DFT results

Task: estimate the DFT-PBEsol result for the band of the O-H stretch of hydrogen-bonded OH bonded to Si (the lower in wavenumber of 2 such; one mode per cell) at the reacting site after the step O-HfCl3* + glycol → O-HfCl2(OCH2CH2OH)* + HCl (earlier: HfCl4 binds at O-H and loses Cl as HCl) on α-cristobalite SiO2(101) with a single-silanol density of 4.9 nm⁻² (1.6 nm² per periodic cell) (remark: another conformer than in r2SCAN+rVV10; the product may have lower forms).
Answer: bond length averaged over the stretching bonds 1.010 Å